Computed values

formula & case & method & remark & A_iso(⁹Be) [MHz] & ⁹Be dipolar HFC constant A_dip (A∥ = A_iso + 2A_dip) [MHz] & e²qQ/h (⁹Be) [MHz] & net unpaired spin inside the atomic Voronoi polyhedron [electrons] \\
\hline
cubic boron nitride & defect pair of the H interstitial and a Be-for-B substitution, charge -1, spin 1/2, about C3v symmetry, nucleus: Be with 1 H at 1.49 Å and 4 N at 1.64 to 1.68 Å, part of the defect, 1.49 Å from the atom with the most spin & PBEsol on HSE06 geometries & this charge is never the stable one & 0.44 & -1.25 & -0.28 & 0.011 \\